DFT results

PBEsol run on orthorhombic ordered In0.25Ga0.75Sb0.75As0.25 (No. 25), ε_[100] = -0.75%, uniaxial finished: energy difference ΔE with respect to the unstrained lattice = 0.385 meV/atom, uniaxial stress (+ tensile, − compressive) = -0.581 GPa
PET-OMAD-S (machine-learned potential) run on B-type Sc2O3 (No. 12), ε_[001] = +1.5%, uniaxial finished: energy difference ΔE with respect to the unstrained lattice = 2.251 meV/atom, uniaxial stress (+ tensile, − compressive) = 4.360 GPa
r²SCAN run on tetragonal ordered CuIn0.5Ga0.5Te2 (No. 121), under biaxial strain of +1.5% in the (001) plane finished: energy difference ΔE with respect to the unstrained lattice = 2.610 meV/atom, mean in-plane stress σ_∥ (positive = tensile) = 0.953 GPa
r2SCAN-L run on half-Heusler TiCoSb (No. 216), ε_[110] = -3%, uniaxial finished: energy difference ΔE with respect to the unstrained lattice = 9.935 meV/atom, uniaxial stress (+ tensile, − compressive) = -5.998 GPa
PET-OMat-S (machine-learned potential) run on hexagonal AgF (No. 194), under biaxial strain of -1.2% in the (0001) plane finished: energy difference ΔE with respect to the unstrained lattice = 0.411 meV/atom, mean in-plane stress σ_∥ (positive = tensile) = -0.379 GPa
revTPSS run on GaBP2 (P3m1), +1.5% biaxial strain in the (0001) plane finished: energy difference ΔE with respect to the unstrained lattice = 4.980 meV/atom, mean in-plane stress σ_∥ (positive = tensile) = 3.495 GPa
PBEsol run on orthorhombic ordered In0.8Ga0.2Sb (No. 44), under biaxial strain of +2.4% in the (001) plane finished: energy difference ΔE with respect to the unstrained lattice = 6.803 meV/atom, mean in-plane stress σ_∥ (positive = tensile) = 1.351 GPa
AM05 run on trigonal Pb5SnS5Se (No. 156), under biaxial strain of +2.4% in the (0001) plane finished: energy difference ΔE with respect to the unstrained lattice = 7.215 meV/atom, mean in-plane stress σ_∥ (positive = tensile) = 1.849 GPa
BEEF-vdW run on rhombohedral TlAsF6 (No. 148), under biaxial strain of -3% in the (11-20) plane finished: energy difference ΔE with respect to the unstrained lattice = 4.509 meV/atom, mean in-plane stress σ_∥ (positive = tensile) = -1.090 GPa
OFR2 run on rhombohedral Hf3Ge3N8 (No. 166), under biaxial strain of +1.5% in the (11-20) plane finished: energy difference ΔE with respect to the unstrained lattice = 6.044 meV/atom, mean in-plane stress σ_∥ (positive = tensile) = 5.789 GPa
optB88-vdW run on CuZn2GaTe4 (I-42m), +1.6% biaxial strain in the (100) plane finished: energy difference ΔE with respect to the unstrained lattice = 2.867 meV/atom, mean in-plane stress σ_∥ (positive = tensile) = 0.989 GPa
PET-OMat-S (machine-learned potential) run on double perovskite Ba2HoSbO6, under biaxial strain of -1.5% in the (001) plane (remark: not the ground state) finished: energy difference ΔE with respect to the unstrained lattice = 6.512 meV/atom, mean in-plane stress σ_∥ (positive = tensile) = -4.688 GPa
r²SCAN run on rock-salt ZnO (Fm-3m), -0.75% biaxial strain in the (110) plane finished: energy difference ΔE with respect to the unstrained lattice = 1.032 meV/atom, mean in-plane stress σ_∥ (positive = tensile) = -2.309 GPa
r2SCAN+D4 run on wurtzite CdO, (10-10)-plane biaxial strain: +4.5%, cell clamped out of plane finished: energy difference ΔE with respect to the unstrained lattice = 39.50 meV/atom, mean in-plane stress σ_∥ (positive = tensile) = 8.090 GPa
PET-OMat-S (machine-learned potential) run on monoclinic MgPb2SnS4 (No. 10), ε_[100] = +2.4%, uniaxial finished: energy difference ΔE with respect to the unstrained lattice = 2.503 meV/atom, uniaxial stress (+ tensile, − compressive) = 1.401 GPa
WC run on Li7TaO6 (R3), -1.2% uniaxial strain along [0001] finished: energy difference ΔE with respect to the unstrained lattice = 0.548 meV/atom, uniaxial stress (+ tensile, − compressive) = -1.560 GPa